formula, symmetry, case, method, remark, result
nitrogen, "C2/c, monoclinic", "+2% uniaxial strain along [001], other dimensions held", rev-vdW-DF2, -, total energy per atom referenced to zero strain -0.207 meV atom⁻¹; tension-positive uniaxial stress 0.153 GPa
orthorhombic perovskite potassium niobate, -, +1.2% biaxial strain in the (001) plane, WC, -, total energy per atom referenced to zero strain 3.867 meV atom⁻¹; ⟨σ∥⟩ (tension positive) 3.963 GPa
tetradymite-type Sb₂SeTe₂, -, +4.5% shear strain between [1-100] and [0001], rVV10, -, total energy per atom referenced to zero strain 3.783 meV atom⁻¹; shearing stress (τ) 0.727 GPa
TaPd₂, "Cmcm, orthorhombic", +1.6% biaxial strain in the (001) plane, DFT-r2SCAN, doubtful, total energy per atom referenced to zero strain 10.53 meV atom⁻¹; ⟨σ∥⟩ (tension positive) 6.215 GPa